DFT results

crystal	symmetry	functional	calculated electronic band gap [eV]
V₃O₇ (trivanadium heptaoxide)	Cc	HSE06	2.24
La₄O₄Te	I4/mmm	HSE06	0.00
Ti₂Sc₁₄Mg₇Te₂₈Se₄	Cm	HSE06	0.98
CdGa32Al3N36	P3	r2SCAN	0.00